Relaxed structures from a DFT study of N on Si's site at the Si core of the 90° Shockley partial in SiC (F-43m)

They can include metastable forms and reference structures, such as a clean host or a free molecule. Learned potentials proposed many of the starting structures, and made any amorphous part.

The defect in the dipole's cell (C288NSi287, net moment 1 μB), relaxed in r2SCAN:
576
Lattice="15.0888 -15.1411 0.0158 16.9147 15.1411 -0.0209 0 0 12.3218" pbc="T T T"
C 12.054 -10.413 0.012
Si 13.837 -9.777 0.01
C 8.442 -7.88 0.021
C 13.822 -7.881 0.009
Si 15.607 -7.253 0.006
Si 10.239 -7.235 0.008
C 15.644 -5.363 0.007
Si 22.701 -4.791 0.018
Si 6.598 -4.7 0.017
Si 12.087 -4.711 0.006
Si 17.431 -4.734 0.002
C 22.754 -2.904 0.021
C 27.848 -2.92 0.005
C 6.521 -2.821 0.011
C 12.188 -2.819 0.005
C 17.536 -2.845 0
Si 2.888 -2.195 0.012
Si 14.026 -2.198 0.003
Si 8.323 -2.146 0.003
C 2.654 -0.305 0.011
C 14.276 -0.314 -0.001
Si 6.093 0.358 0.026
C 16.268 2.21 -0.006
C 27.27 2.158 0.005
Si 29.046 2.831 -0.007
C 18.148 4.732 -0.001
C 23.548 4.683 0.029
C 12.851 4.752 -0.002
Si 25.351 5.333 0.007
Si 14.618 5.371 -0.002
Si 19.946 5.354 0.004
C 14.63 7.249 0.003
C 19.964 7.252 0.003
Si 11.099 7.839 0.014
Si 16.397 7.886 -0.002
Si 21.754 7.886 0.009
C 11.081 9.705 0.043
C 16.364 9.774 -0.005
C 21.729 9.785 0.001
Si 12.827 10.35 0.003
Si 18.13 10.41 -0.006
C 18.039 12.301 -0.015
Si 14.474 12.906 -0.018
Si 10.866 0.483 0.128
Si 23.543 2.756 0.065
Si 24.525 -2.327 0.168
C 7.761 -0.4 0.184
C 25.058 -0.501 0.605
C 26.594 -0.495 1.315
Si 8.789 0.501 1.307
C 13.056 -12.934 1.545
Si 14.818 -12.296 1.548
C 14.739 -10.405 1.548
C 20.03 -10.373 1.52
Si 16.506 -9.771 1.544
C 16.49 -7.884 1.544
C 21.78 -7.901 1.52
Si 18.261 -7.25 1.539
Si 23.546 -7.304 1.54
C 18.291 -5.369 1.541
Si 20.067 -4.756 1.54
Si 9.372 -4.668 1.528
Si 14.77 -4.728 1.548
C 20.149 -2.87 1.537
C 9.425 -2.756 1.486
C 14.875 -2.835 1.549
Si 11.331 -2.161 1.538
Si 16.692 -2.204 1.538
C 22.17 -0.383 1.487
C 16.928 -0.318 1.523
Si 18.755 0.31 1.496
Si 30.183 0.312 1.507
C 3.258 2.228 1.531
C 13.633 2.217 1.533
C 18.956 2.199 1.526
C 8.445 2.316 1.476
Si 15.415 2.848 1.535
Si 20.792 2.804 1.532
Si 4.981 2.899 1.512
Si 10.192 2.94 1.521
C 15.488 4.735 1.538
C 20.844 4.709 1.542
C 26.243 4.667 1.541
C 10.216 4.787 1.53
Si 6.701 5.375 1.482
Si 11.983 5.376 1.54
Si 17.269 5.367 1.538
C 17.287 7.258 1.539
Si 13.745 7.87 1.544
Si 19.069 7.89 1.54
C 13.715 9.748 1.546
C 19.041 9.786 1.537
Si 15.464 10.395 1.536
Si 20.822 10.431 1.539
C 15.376 12.281 1.523
Si 17.116 12.931 1.523
C 16.903 14.823 1.511
Si 11.131 -9.801 1.554
C 11.128 -7.883 1.552
Si 12.928 -7.251 1.551
Si 7.544 -7.231 1.564
C 23.543 -5.454 1.553
C 7.551 -5.3 1.555
C 12.964 -5.35 1.552
Si 25.292 -4.843 1.621
C 3.827 -2.815 1.56
Si 21.924 -2.274 1.551
Si 26.968 -2.332 1.553
Si 5.615 -2.14 1.568
C 5.31 -0.256 1.609
C 11.73 -0.301 1.586
Si 3.481 0.344 1.563
Si 13.483 0.328 1.553
Si 26.27 2.728 1.552
Si 22.652 5.329 1.568
C 11.987 7.238 1.552
C 22.666 7.251 1.552
C 25.265 -2.999 1.712
C 24.383 2.107 1.656
Si 23.92 0.231 1.868
Si 8.612 -2.105 3.046
C 9.148 -0.284 2.976
C 29.288 -0.335 3.01
Si 21.337 0.267 3.017
Si 27.408 0.265 2.963
Si 7.571 2.957 3.006
C 7.576 4.806 3.03
C 15.715 -12.926 3.088
Si 17.464 -12.285 3.089
C 12.05 -10.419 3.091
C 17.395 -10.401 3.083
Si 13.834 -9.781 3.088
Si 19.149 -9.761 3.072
C 8.441 -7.884 3.101
C 13.822 -7.885 3.089
C 19.132 -7.889 3.076
Si 15.607 -7.255 3.085
Si 20.897 -7.28 3.066
Si 10.236 -7.231 3.093
C 15.644 -5.364 3.086
C 20.905 -5.421 3.076
C 10.259 -5.308 3.088
Si 22.671 -4.849 3.086
Si 12.08 -4.704 3.095
Si 17.43 -4.734 3.082
Si 6.655 -4.634 3.099
C 22.677 -3.022 3.086
C 27.852 -2.903 3.101
C 12.166 -2.805 3.106
C 17.532 -2.846 3.08
C 6.653 -2.663 3.098
Si 2.871 -2.198 3.09
Si 14.021 -2.191 3.094
Si 19.323 -2.224 3.075
C 2.623 -0.307 3.088
C 14.286 -0.307 3.108
C 19.541 -0.336 3.055
Si 0.827 0.323 3.071
Si 10.891 0.348 3.118
Si 16.096 0.324 3.082
C 11.018 2.238 3.057
C 16.279 2.212 3.073
C 21.655 2.156 3.095
C 27.246 2.164 3.065
C 5.819 2.353 3.063
Si 18.082 2.841 3.07
Si 29.035 2.821 3.061
Si 12.789 2.856 3.074
C 12.845 4.735 3.079
C 18.155 4.735 3.076
C 23.544 4.681 3.13
Si 25.351 5.329 3.089
Si 9.34 5.398 3.064
Si 14.616 5.363 3.079
Si 19.954 5.358 3.081
C 14.628 7.244 3.082
C 9.338 7.251 3.075
C 19.976 7.265 3.08
Si 11.107 7.846 3.097
Si 16.396 7.883 3.079
Si 21.771 7.906 3.087
C 11.093 9.698 3.126
C 16.361 9.77 3.076
C 21.764 9.83 3.079
Si 12.829 10.358 3.092
Si 18.126 10.407 3.074
C 18.029 12.296 3.066
Si 14.47 12.917 3.055
Si 6.013 0.5 3.197
Si 23.532 2.757 3.185
Si 24.358 -2.35 3.265
C 23.845 -0.515 3.73
Si 8.109 0.52 4.249
C 22.303 -0.504 4.402
C 26.738 -0.38 4.547
C 8.435 2.332 4.532
C 13.041 -12.937 4.624
Si 14.811 -12.3 4.628
C 14.735 -10.408 4.629
C 20.027 -10.36 4.622
Si 11.149 -9.778 4.635
Si 16.504 -9.773 4.625
C 11.139 -7.868 4.634
C 16.488 -7.886 4.625
C 21.776 -7.874 4.61
Si 18.259 -7.255 4.618
Si 23.547 -7.282 4.629
Si 7.543 -7.229 4.641
Si 12.934 -7.246 4.631
C 18.287 -5.376 4.621
C 23.546 -5.428 4.64
C 7.55 -5.297 4.64
C 12.97 -5.349 4.632
Si 20.062 -4.769 4.617
Si 9.365 -4.659 4.639
Si 14.773 -4.728 4.628
C 20.135 -2.894 4.618
C 3.813 -2.828 4.626
C 14.881 -2.838 4.63
C 9.408 -2.734 4.644
Si 21.907 -2.331 4.608
Si 26.963 -2.272 4.631
Si 16.694 -2.204 4.623
Si 5.582 -2.14 4.632
C 16.926 -0.317 4.623
Si 3.425 0.338 4.643
Si 18.734 0.315 4.603
Si 30.161 0.311 4.573
C 3.253 2.231 4.618
C 13.639 2.221 4.617
C 18.943 2.205 4.615
Si 15.422 2.848 4.614
Si 20.772 2.819 4.62
Si 26.34 2.808 4.638
Si 4.975 2.913 4.611
Si 10.193 2.906 4.589
C 15.492 4.735 4.618
C 20.837 4.72 4.627
C 26.279 4.713 4.625
C 10.214 4.77 4.599
Si 22.646 5.342 4.65
Si 6.694 5.41 4.578
Si 11.983 5.372 4.62
Si 17.273 5.366 4.617
C 11.988 7.237 4.634
C 17.29 7.257 4.619
C 22.664 7.261 4.633
Si 13.748 7.868 4.624
Si 19.07 7.888 4.62
C 13.719 9.743 4.626
C 19.04 9.782 4.614
Si 15.465 10.398 4.615
Si 20.818 10.425 4.616
C 15.374 12.288 4.603
Si 17.116 12.933 4.603
C 16.899 14.826 4.589
Si 25.303 -4.826 4.68
C 25.281 -2.974 4.737
Si 11.3 -2.152 4.663
C 5.169 -0.277 4.678
C 11.605 -0.271 4.707
Si 13.442 0.339 4.654
C 24.558 2.142 4.741
Si 24.99 0.259 4.952
C 7.812 -0.276 5.928
Si 21.511 0.259 6.047
Si 8.32 -2.118 6.106
C 19.629 -0.339 6.101
C 29.367 -0.338 6.128
Si 27.571 0.264 6.082
C 21.688 2.158 6.137
C 5.873 2.266 6.133
C 11.077 2.35 6.14
Si 7.582 2.956 6.07
C 7.573 4.807 6.108
Si 9.341 5.394 6.135
C 9.34 7.246 6.15
C 18.039 12.303 6.147
Si 14.476 12.909 6.144
C 15.713 -12.925 6.171
Si 17.461 -12.284 6.17
C 12.055 -10.412 6.175
C 17.395 -10.396 6.166
Si 13.837 -9.777 6.172
Si 19.147 -9.741 6.156
C 8.442 -7.876 6.183
C 13.823 -7.881 6.171
C 19.137 -7.868 6.159
Si 15.608 -7.253 6.167
Si 20.906 -7.252 6.154
Si 10.238 -7.229 6.177
C 15.645 -5.362 6.168
C 20.928 -5.38 6.162
C 10.266 -5.309 6.174
Si 22.702 -4.787 6.179
Si 6.604 -4.687 6.178
Si 12.088 -4.709 6.174
Si 17.433 -4.734 6.163
C 22.755 -2.901 6.182
C 27.849 -2.916 6.167
C 6.531 -2.795 6.175
C 12.188 -2.818 6.178
C 17.537 -2.844 6.162
Si 2.886 -2.19 6.176
Si 14.027 -2.196 6.172
Si 19.336 -2.223 6.151
C 2.644 -0.302 6.205
C 14.277 -0.313 6.181
Si 0.827 0.324 6.171
Si 16.082 0.323 6.16
Si 6.058 0.372 6.17
C 16.273 2.211 6.159
C 27.27 2.159 6.167
Si 18.076 2.843 6.155
Si 23.543 2.757 6.226
Si 29.046 2.831 6.157
Si 12.826 2.901 6.154
C 18.151 4.734 6.161
C 23.548 4.684 6.191
C 12.867 4.766 6.16
Si 25.351 5.335 6.168
Si 14.629 5.379 6.16
Si 19.948 5.356 6.166
C 14.637 7.257 6.164
C 19.967 7.256 6.164
Si 11.105 7.853 6.175
Si 16.402 7.89 6.159
Si 21.757 7.892 6.17
C 11.084 9.716 6.205
C 16.367 9.777 6.156
C 21.735 9.794 6.161
Si 12.83 10.356 6.164
Si 18.132 10.413 6.154
Si 24.525 -2.324 6.329
Si 10.905 0.504 6.286
C 25.059 -0.5 6.766
Si 8.798 0.539 7.257
C 26.594 -0.494 7.477
C 22.171 -0.382 7.649
C 8.451 2.348 7.57
C 13.057 -12.934 7.709
Si 14.819 -12.294 7.712
C 14.74 -10.405 7.711
C 20.03 -10.365 7.684
Si 11.131 -9.799 7.716
Si 16.507 -9.77 7.707
C 11.129 -7.879 7.715
C 16.492 -7.884 7.706
C 21.775 -7.878 7.69
Si 12.93 -7.25 7.713
Si 18.262 -7.25 7.702
Si 23.546 -7.295 7.705
Si 7.546 -7.223 7.724
C 18.293 -5.369 7.703
C 23.544 -5.447 7.716
C 7.552 -5.287 7.716
C 12.965 -5.349 7.716
Si 20.068 -4.755 7.704
Si 14.771 -4.729 7.711
Si 9.36 -4.625 7.696
C 20.15 -2.87 7.699
C 3.839 -2.8 7.719
C 14.877 -2.837 7.714
C 9.393 -2.662 7.658
Si 21.925 -2.274 7.713
Si 26.968 -2.33 7.715
Si 16.694 -2.205 7.702
Si 5.628 -2.131 7.74
Si 11.322 -2.143 7.704
C 16.93 -0.318 7.69
Si 13.463 0.329 7.735
Si 18.757 0.31 7.66
Si 30.183 0.313 7.674
Si 3.522 0.354 7.74
C 3.268 2.233 7.692
C 13.638 2.218 7.699
C 18.957 2.199 7.689
Si 26.27 2.729 7.714
Si 15.418 2.848 7.7
Si 20.792 2.805 7.694
Si 4.987 2.907 7.669
Si 10.198 2.957 7.659
C 15.491 4.736 7.701
C 20.845 4.711 7.704
C 26.244 4.669 7.702
C 10.219 4.802 7.685
Si 22.654 5.332 7.729
Si 6.693 5.408 7.652
Si 11.988 5.383 7.697
Si 17.272 5.369 7.7
C 11.99 7.245 7.712
C 17.291 7.261 7.701
C 22.668 7.257 7.713
Si 13.748 7.874 7.704
Si 19.072 7.894 7.702
C 13.717 9.751 7.707
C 19.046 9.793 7.698
Si 15.466 10.397 7.697
Si 20.828 10.439 7.699
C 15.377 12.283 7.685
Si 17.118 12.933 7.686
C 16.901 14.824 7.683
Si 25.293 -4.84 7.783
C 11.692 -0.293 7.777
C 5.423 -0.231 7.809
C 24.384 2.108 7.817
C 25.266 -2.996 7.874
Si 23.92 0.232 8.029
C 8.875 -0.1 9.091
Si 27.406 0.265 9.124
Si 7.583 2.949 9.118
C 17.397 -10.401 9.246
Si 13.835 -9.781 9.25
Si 19.151 -9.76 9.237
C 19.132 -7.888 9.24
Si 15.608 -7.256 9.246
Si 20.897 -7.277 9.236
C 15.646 -5.366 9.247
C 20.905 -5.419 9.243
C 10.252 -5.285 9.246
Si 17.432 -4.735 9.243
C 22.677 -3.022 9.249
C 17.534 -2.848 9.242
Si 19.325 -2.225 9.237
Si 8.541 -2.023 9.236
C 19.544 -0.336 9.217
C 29.284 -0.336 9.172
Si 0.843 0.325 9.234
Si 16.091 0.323 9.246
Si 21.339 0.268 9.178
C 11.006 2.242 9.195
C 16.276 2.211 9.238
C 27.245 2.164 9.226
C 5.832 2.365 9.222
Si 18.081 2.84 9.233
Si 29.035 2.821 9.222
Si 12.78 2.853 9.23
C 12.838 4.731 9.237
C 18.155 4.735 9.238
C 7.576 4.802 9.181
Si 25.352 5.331 9.25
Si 9.334 5.391 9.22
Si 14.612 5.361 9.24
Si 19.954 5.359 9.243
C 9.338 7.245 9.237
C 14.626 7.243 9.243
C 19.976 7.266 9.242
Si 16.395 7.883 9.241
Si 21.771 7.908 9.249
C 16.363 9.771 9.237
C 21.764 9.832 9.241
Si 18.129 10.41 9.236
C 18.037 12.3 9.227
Si 14.469 12.916 9.217
C 15.723 -12.925 9.25
Si 17.472 -12.284 9.252
C 12.051 -10.42 9.252
C 8.442 -7.88 9.261
C 13.823 -7.885 9.25
Si 10.233 -7.22 9.252
Si 22.671 -4.849 9.25
Si 12.079 -4.698 9.256
Si 6.654 -4.635 9.262
C 27.852 -2.905 9.262
C 12.158 -2.802 9.266
C 6.643 -2.677 9.263
Si 2.882 -2.193 9.254
Si 14.016 -2.192 9.256
C 2.656 -0.302 9.253
C 14.277 -0.309 9.275
Si 10.77 0.377 9.269
C 21.656 2.156 9.257
Si 23.532 2.758 9.346
C 23.545 4.683 9.29
Si 11.105 7.841 9.257
C 11.092 9.695 9.287
Si 12.828 10.356 9.253
Si 24.358 -2.35 9.427
Si 6.18 0.569 9.399
C 23.845 -0.515 9.892
N 7.944 0.714 9.946
C 22.304 -0.504 10.564
C 8.372 2.129 10.578
C 26.736 -0.382 10.708
Si 30.161 0.309 10.731
Si 10.145 2.826 10.721
Si 6.702 5.384 10.738
C 16.9 14.824 10.742
C 13.042 -12.938 10.783
Si 14.813 -12.3 10.788
C 14.735 -10.409 10.79
C 20.031 -10.363 10.786
Si 11.149 -9.777 10.792
Si 16.504 -9.774 10.786
C 11.138 -7.868 10.788
C 16.488 -7.887 10.786
C 21.78 -7.892 10.776
Si 18.259 -7.255 10.781
Si 23.547 -7.292 10.792
Si 7.544 -7.23 10.802
Si 12.934 -7.246 10.789
C 18.287 -5.376 10.783
C 23.545 -5.436 10.802
C 7.549 -5.3 10.8
C 12.97 -5.35 10.788
Si 20.061 -4.769 10.781
Si 25.301 -4.831 10.842
Si 14.774 -4.729 10.787
Si 9.355 -4.642 10.796
C 20.136 -2.895 10.78
C 3.824 -2.82 10.789
C 14.882 -2.841 10.787
C 9.385 -2.695 10.803
Si 21.907 -2.331 10.77
Si 26.962 -2.275 10.792
Si 16.695 -2.205 10.782
Si 5.603 -2.145 10.79
Si 11.279 -2.148 10.819
C 5.289 -0.264 10.804
C 11.533 -0.264 10.847
C 16.93 -0.319 10.78
Si 3.486 0.342 10.792
Si 13.409 0.339 10.804
Si 18.736 0.314 10.762
C 3.269 2.231 10.777
C 13.619 2.219 10.776
C 18.943 2.204 10.776
Si 15.411 2.844 10.776
Si 20.772 2.819 10.781
Si 26.34 2.808 10.799
Si 4.988 2.914 10.777
C 10.178 4.713 10.754
C 15.485 4.732 10.779
C 20.837 4.72 10.788
C 26.279 4.713 10.784
Si 11.961 5.342 10.778
Si 22.646 5.342 10.811
Si 17.269 5.364 10.778
C 11.974 7.215 10.793
C 17.287 7.256 10.78
C 22.663 7.26 10.794
Si 13.739 7.856 10.785
Si 19.07 7.888 10.781
C 13.714 9.734 10.786
C 19.041 9.784 10.776
Si 15.462 10.393 10.776
Si 20.822 10.428 10.78
C 15.374 12.284 10.763
Si 17.117 12.931 10.763
C 25.28 -2.978 10.899
C 24.558 2.142 10.902
Si 24.99 0.258 11.114
Si 21.511 0.259 12.208
Si 27.571 0.263 12.241
Si 7.591 2.834 12.22
C 15.716 -12.927 12.328
Si 17.465 -12.286 12.329
C 17.396 -10.398 12.325
Si 19.148 -9.743 12.317
C 19.137 -7.87 12.32
Si 20.908 -7.261 12.314
C 20.928 -5.386 12.323
C 10.268 -5.32 12.319
Si 19.335 -2.222 12.312
C 19.63 -0.339 12.262
C 29.366 -0.34 12.286
Si 0.832 0.322 12.314
Si 16.081 0.322 12.31
C 5.864 2.241 12.305
C 21.688 2.157 12.298
C 11.035 2.323 12.299
Si 18.073 2.841 12.314
Si 12.798 2.886 12.313
C 7.587 4.724 12.252
Si 9.335 5.359 12.295
C 9.336 7.22 12.31
